First-principles data

r²SCAN predicts that SrSiTeO<sub>6</sub> in #149 has an electron effective mass of 0.57 m_0.

HSE predicts that CsGdMnSe<sub>3</sub> in #63 has a theoretical E<sub>g</sub> of 3.0 eV.

r²SCAN gives Ti<sub>6</sub>PtSb<sub>2</sub> in #189 a width of the energy range where the principal components of Re ε differ in sign of 0.00 eV and an average interband contribution to Im(ε) in the 800–2500 nm range of 39.

r2SCAN+rVV10 gives C8H5CuN7O2 in P-1 a magnetic ordering temperature in the mean-field approximation of 69 K, a Curie-Weiss temperature θ<sub>CW</sub> of 69 K and an energy span of the magnon dispersion of 72 meV.

r²SCAN predicts that Ag<sub>2</sub>ZnGa<sub>3</sub> in #12 has a theoretical E<sub>g</sub> of 0.0 eV.

r2SCAN+U predicts that PaHfMoO<sub>6</sub> in #163 has a per-atom electron population of the occupied Pa(6d) states of 1.6, an occupied Pa 6d band centre relative to the VBM of -4.18 eV, a per-atom electron population of the occupied Pa(5f) states of 1.5, an occupied Pa 5f band centre relative to the VBM of -2.60 eV, a per-atom electron population of the occupied Hf(5d) states of 1.7 and an occupied Hf 5d band centre relative to the VBM of -3.90 eV.

r²SCAN predicts that Pd<sub>3</sub>AuGa<sub>4</sub> in #146 has a bulk elastic modulus of 138 GPa.

r²SCAN gives Tl<sub>4</sub>AcNp<sub>3</sub>O<sub>12</sub> in #229 an electron effective mass for density of states calculations of 5.7 m_0, an effective density of states at the conduction band edge at 300 K of 3.4e+20 cm^-3, a CB1–CB2 separation within the CBM spin channel of 0.00 eV, an effective mass of a hole (m*<sub>h</sub>) of 48 m_0, a density of states effective mass of holes of 12 m_0 and a VB effective density of states at 300 K of 1e+21 cm^-3.

r²SCAN gives Sc<sub>6</sub>Rh<sub>5</sub> in #71 a rigidity modulus of 49.0 GPa, an E-modulus of 130 GPa, a Poisson's ratio of 0.33, a mass per unit volume of 6.64 g/cc, a bulk modulus (K) of 125 GPa and a universal elastic anisotropy (A<sub>U</sub>) of 0.53.

r²SCAN gives Ca<sub>5</sub>Ag<sub>12</sub>Zn<sub>2</sub> in #12 a product of resistivity and electron mean free path along the least favourable axis of 27.6 ×10⁻¹⁶ Ω m².

r²SCAN gives MnFeAlB<sub>2</sub> in #38 a per-atom electron population of the occupied B(2p) states of 2.7 and an E<sub>F</sub>-referenced center of mass of the occupied B 2p partial DOS of -5.83 eV.

r²SCAN gives MnCoZnGa in #121 a per-atom electron population of the occupied Mn(3d) states of 5.8, an E<sub>F</sub>-referenced center of mass of the occupied Mn 3d partial DOS of -3.18 eV, a per-atom electron population of the occupied Co(3d) states of 8.0, an E<sub>F</sub>-referenced center of mass of the occupied Co 3d partial DOS of -2.05 eV, a per-atom electron population of the occupied Zn(3d) states of 9.9 and an E<sub>F</sub>-referenced center of mass of the occupied Zn 3d partial DOS of -7.79 eV.

r²SCAN predicts that Zr<sub>5</sub>PtSb<sub>3</sub> in #193 has a ħω_p of 2.75 eV, an rms Fermi velocity ⟨v_F²⟩^(1/2) of 3.38 ×10⁵ m/s, a resistivity–mean free path product (ρλ) of 24.9 ×10⁻¹⁶ Ω m², a minimum plasma frequency of 2.06 eV, an ω<sub>p</sub>,max of 3.77 eV and a ρλ product along the best axis of 13.7 ×10⁻¹⁶ Ω m².

r²SCAN gives tetragonal thulium iron silicide TmFe2Si2 in I4/mmm, tetragonal a ħω_p of 4.05 eV, an rms Fermi velocity ⟨v_F²⟩^(1/2) of 5.79 ×10⁵ m/s, a resistivity–mean free path product (ρλ) of 20.1 ×10⁻¹⁶ Ω m², a minimum plasma frequency of 3.49 eV, an ω<sub>p</sub>,max of 4.98 eV and a ρλ product along the best axis of 14.8 ×10⁻¹⁶ Ω m².

r²SCAN predicts that LiAc2Pt4Si3 in P-4m2 has a shortest Pt–Si bond length of 2.47 Å, a shortest Li–Pt bond length of 2.54 Å and a shortest Ac–Pt bond length of 3.29 Å.

r²SCAN predicts that Ca<sub>3</sub>LaZn<sub>4</sub> in #123 has a Ca 3d projected DOS at the Fermi level (states/eV per Ca atom) of 0.57, a La 5d projected DOS at the Fermi level (states/eV per La atom) of 1.06, a La 4f projected DOS at the Fermi level (states/eV per La atom) of 0.15 and a Zn 3d projected DOS at the Fermi level (states/eV per Zn atom) of 0.006.

r2SCAN+rVV10 gives RbKCdCl<sub>4</sub> in #107 a m<sub>h</sub> (∥ ab) of 1.3 m_0 and a m<sub>h</sub>* (∥ c) of 16 m_0.

r²SCAN gives Sc<sub>3</sub>Pd<sub>4</sub>Sn in #123 a bandgap calculated with spin–orbit coupling (SOC) of 0.00 eV.

r²SCAN gives BaCuCrS<sub>3</sub> in #11 a rigidity modulus of 35.5 GPa, an E-modulus of 89.6 GPa, a Poisson's ratio of 0.26, a mass per unit volume of 4.71 g/cc, a bulk modulus (K) of 60.8 GPa and a universal elastic anisotropy (A<sub>U</sub>) of 1.3.

r2SCAN+rVV10 shifted to the HSE06 gap gives CaYAgSe3 in P21/m a RI (λ = 589 nm, ⊥ ab plane) of 2.84, a refractive index at 589 nm for light polarized along b of 2.88 and a n (E ∥ a, λ = 589 nm) of 2.92.

r²SCAN gives ScPtSn in #189 a shortest Pt–Sn bond length of 2.72 Å and a shortest Sc–Pt bond length of 2.92 Å.

HSE predicts that Na<sub>3</sub>NbOF<sub>6</sub> in #19 has a theoretical smallest direct gap of 7.23 eV and a bandgap calculated with spin–orbit coupling (SOC) of 7.20 eV.

r2SCAN+rVV10 shifted to the HSE06 gap predicts that C<sub>8</sub>H<sub>5</sub>KO<sub>4</sub> in #29 has a threshold energy for direct absorption of 1 per micrometer of 4.70 eV, a theoretical absorption onset energy minus bandgap of 0.02 eV, a threshold energy for direct absorption of 10 per micrometer of 4.77 eV, an optical absorption coefficient for vertical transitions at a wavelength of 589 nm of 0.00 per μm and an ideal PCE at 0.5 μm absorber thickness (direct transitions only) of 0.0 %.

r2SCAN+rVV10 predicts that NpSe4Br6 in P-1 has a VB effective density of states at 300 K of 3.5e+19 cm^-3, an energy offset ΔE to the next same-spin valence band of 0.18 eV and an energy distance to the opposite-spin VBM of 0.46 eV.